DFT results

DFT (PBEsol) gives the band of the skeletal bend at C bonded to three C and Ru (the lower in wavenumber of 2 such; one mode per cell) at the reacting site after the step O-H* + Ru(EtCp)2 → O-Ru(EtCp)* + EtCpH on hydroxylated α-Al2O3(0001) surface with 15.3 bridging OH groups per nm² (1.4 nm² cell) (remark: not checked against measurements; the product may have lower forms) a surface-normal component of the infrared intensity per cell of 6.4 km/mol.

DFT (PBEsol) gives the band of the antisymmetric C-H stretch of CH3 bonded to Al (8 modes per cell) at the reacting site after the step O-SiMe3* + Al2Me6 → O-Al2Me5* + SiMe4 (earlier: SiMe3(NMe2) binds at O-H and loses NMe2 as HNMe2) on α-cristobalite SiO2(101) slab bearing 4.9 single silanols (≡Si-OH) per square nanometer of surface (1.6 nm² cell) (remark: not checked against measurements; the product may have lower forms; rough, from few k-points) an IR intensity per cell summed over both in-plane directions of 78 km/mol.

rev-vdW-DF2 predicts that the band of the O-H stretch of OH bonded to two Hf (3 modes per cell) at the reacting site before the step O-H* + MoO2Cl2 → O-MoO2Cl* + HCl on HfO2(001) (monoclinic, hydroxylated, 7.6 bridging OH/nm²) (1.1 nm² cell) (remark: not checked against measurements) has a surface-normal component of the infrared intensity per cell of 32 km/mol.

r2SCAN+rVV10 predicts that the band of the rock of CH3 bonded to Ir (2 modes per cell) at the reacting site after the step Pt(MeCp)Me3 → Pt(MeCp)Me2* + Me* on bare Ir(111) surface (1.0 nm² cell) (remark: not checked against measurements; other bonds also changed, which the equation doesn't show; the product may have lower forms) has a surface-normal component of the infrared intensity per cell of 0.3 km/mol.

DFT (PBEsol) predicts that the band of the C-C stretch of CH3 bonded to C (mixed with the O-C stretch of CH bonded to two C and O; the lower in wavenumber of 2 such; one mode per cell) at the reacting site after the step O-AlMe(OiPr)* + H2O → O-Al(OH)(OiPr)* + CH4 (earlier: AlMe2(OiPr) monomer binds at O-H and loses Me as CH4) on OH-terminated amorphous InGaZnO4 (6.9 OH nm⁻²) (1.2 nm² cell) (remark: not checked against measurements; one small patch, and a learned potential made the glass; the product may have lower forms) has a surface-normal component of the infrared intensity per cell of 7.5 km/mol.

DFT (PBEsol) predicts that the band of the symmetric C-H stretch of CH3 bonded to N (6 modes per cell) at the reacting site after the step Hf(NMe2)4 → Hf(NMe2)3* + NMe2* on adsorbate-free AlN(10-10) (0.9 nm² cell) (remark: not checked against measurements; the product may have lower forms; rough, from few k-points) has an IR intensity per cell summed over both in-plane directions of 500 km/mol.

DFT (PBEsol) gives the band of the rock of CH3 bonded to Si (mixed with the antisymmetric Si-C stretch of CH3 bonded to Si; the 2nd highest in wavenumber of 3 such; 2 modes per cell) at the reacting site after the step O-H* + SiMe3(NMe2) → O-SiMe3* + HNMe2 on GaAs(110), with one OH on each top Ga and one H on each top As (1.4 nm² cell) (remark: not checked against measurements; the product may have lower forms; rough, from few k-points) an IR intensity per cell summed over both in-plane directions of 82 km/mol.

rev-vdW-DF2 predicts that the band of the up-and-down vibration of H bonded to three Ru (one mode per cell) at the reacting site after the step NH2* → NH* + H* (earlier: NH2 is adsorbed alone) on bare Ru(0001) (1.0 nm² cell) (remark: not checked against measurements; the product may have lower forms) has a surface-normal component of the infrared intensity per cell of 0.2 km/mol.

DFT (PBEsol) gives the band of the C-H stretch of CH2 bonded to C and N (the lower in wavenumber of 2 such; 3 modes per cell) at the reacting site after the step N-H* + Hf(NEtMe)4 → N-Hf(NEtMe)3* + HNEtMe on Si(100)-(2×1) with 0.5 ML NH2 and 0.5 ML H (one of each on every dimer, NH2 all on one side of the row) (1.2 nm² cell) (remark: not checked against measurements; the product may have lower forms; rough, from few k-points) an IR intensity per cell summed over both in-plane directions of 250 km/mol.

DFT (PBEsol) gives the band of the twist of NH2 bonded to Hf and Si (the highest in wavenumber of 3 such; one mode per cell) at the reacting site after the step N-H* + HfBr4 → N-HfBr3* + HBr on NH2/NH-terminated β-Si3N4(0001) (6.0 NH2 nm⁻², 6.0 NH nm⁻²) (1.5 nm² cell) (remark: not checked against measurements; the product may have lower forms) a surface-normal component of the infrared intensity per cell of 3.7 km/mol.

r2SCAN+rVV10 predicts that the band of the antisymmetric deformation of CH3 bonded to Al and Mo (mixed with the antisymmetric deformation of CH3 bonded to Al; the higher in wavenumber of 2 such; one mode per cell) at the reacting site after the step AlMe3 → AlMe2* + Me* on bare Mo(110) (1.1 nm² cell) (remark: not checked against measurements; the product may have lower forms) has a surface-normal component of the infrared intensity per cell of 1.2 km/mol.

rev-vdW-DF2 gives the band of the bend of GeH bonded to Ge and two Si (the lower in wavenumber of 2 such; one mode per cell) at the reacting site after the step O-H* + MoO2Cl2 → O-MoO2Cl* + HCl on Si0.5Ge0.5(100) in which the dimer Si carries OH and the dimer Ge carries H, alternating sides along the row (1.2 nm² cell) (remark: not checked against measurements; one random arrangement of the alloy; the product may have lower forms) a surface-normal component of the infrared intensity per cell of 0.0 km/mol.

r2SCAN+rVV10 predicts that the band of the in-plane vibration of H bonded to three W (the lower in wavenumber of 2 such; 2 modes per cell) at the reacting site after the step aniline → NHPh* + H* (aniline dissociates at a bond to H) on bare W(110) (1.1 nm² cell) (remark: not checked against measurements; the product may have lower forms) has a surface-normal component of the infrared intensity per cell of 0.0 km/mol.

DFT (PBEsol) gives the band of the bend of OH bonded to three La (the highest in wavenumber of 4 such; one mode per cell) at the reacting site after the step O-H* + O-HfCl3* → (O)2HfCl2* + HCl (earlier: HfCl4 binds at O-H and loses Cl as HCl) on (0001)-oriented hexagonal La2O3 with a hydroxylated surface (OH coverage: 10.0 nm⁻²) (1.2 nm² cell) (remark: not checked against measurements; one of several forms of this termination; the product may have lower forms) a surface-normal component of the infrared intensity per cell of 1.2 km/mol.

r2SCAN+rVV10 predicts that the band of the symmetric Si-C stretch of CH3 bonded to Si (one mode per cell) at the reacting site after the step O-H* + SiMe3(NMe2) → O-SiMe3* + HNMe2 on TiN(111) with one monolayer of O continuing the lattice at the next N sites, every third O carrying H (0.9 nm² cell) (remark: not checked against measurements; an idealized termination; the product may have lower forms) has a surface-normal component of the infrared intensity per cell of 2.4 km/mol.

rev-vdW-DF2 predicts that the band of the torsion of CH3 bonded to N (4 modes per cell) at the reacting site after the step Ge-H* + Hf(NEtMe)4 → Ge-Hf(NEtMe)3* + HNEtMe on H–Ge(100)(2×1) with one Ge–H bond per dimer atom (1.3 nm² cell) (remark: not checked against measurements; the product may have lower forms) has a surface-normal component of the infrared intensity per cell of 5.5 km/mol.